Simulation summary

LAK on r2SCAN geometries run on amorphous InGaZnO4 with a low mass density of 5.24 g cm⁻³, In atom (bonded to 5 O at 2.05 to 2.24 Å), defect-free quenched configuration #8 (remark: such values missed their lab check, which had only other elements; a learned potential made the glass) finished: ¹¹⁵In C_Q = 139 MHz